DFT results

Compound & Case & Theory & Remark & Shortest bond length Si-Ni [Å] & Longest bond length Si-Ni [Å] & Bond length Si-Si [Å] & Bond length Si-Co (to the adsorbate) [Å] \\
\hline
NiSi(010) (clean surface, Pnma indexing, b = shortest axis) & surface Si atom (bonded to 4 Ni and Si, and to Co of the adsorbate; 0.1 Å above the adsorbate-free surface's top heavy atom; one of 2 alike) beside intact adsorbed CoCp2, coverage 0.89 per nm² & r2SCAN+rVV10 & the thin slab distorts; the surface is metastable, as it has a lower form; partly dissociated, with a bond stretched by over 18%; a bond of the surface opens & 2.25 & 2.45 & 2.52 & 2.29 \\